Simulation summary

Crystal, System, Method, Remark, Result
one NH3 molecule on free-standing trigonal-prismatic (1H) monolayer MoS2 with a single-ring pore of three Mo and three S columns, chemisorbed, HSE06-D3(BJ) on r2SCAN+rVV10 geometries, "one such state, which may not be the lowest", "magnitude of the strongest oppositely oriented atomic moment, PAW-sphere integration 0.64 μB; largest on-site moment in the PAW sphere, magnitude 0.64 μB; theoretical E_LUMO − E_HOMO at Γ (72 sheet atoms per periodic cell) 0.92 eV"
one H2O molecule on free-standing graphene with a six-atom hole (one ring), in its physisorption well, rev-vdW-DF2 on r2SCAN+rVV10 geometries, the molecule can also react with the sheet, "magnitude of the strongest oppositely oriented atomic moment, PAW-sphere integration 0.51 μB; largest on-site moment in the PAW sphere, magnitude 0.52 μB"